Formula  Case  Method  Remark  Energy change on segregation from an interstitial site in bulk NiSi (negative if energetically favourable) [eV]
interstitial F at the (011) twin boundary in MnP-type NiSi  most stable interstitial site, one solute atom per 0.66 nm²  DFT (r2SCAN)  not checked against measurements  -0.55